Calculated properties

PtAl (P213, no. 198), rearranged defect that replaces one Al with N; GGA-PBEsol (remark: not checked against measurements); formation energy relative to that of interstitial N next to a vacancy of Al -0.34 eV